DFT results

Hg3SeTe2 (P3m1), [0001] axis strained uniaxially by -3.6%; optB88-vdW; energy relative to the unstrained cell 6.233 meV/atom; uniaxial stress, positive in tension -1.553 GPa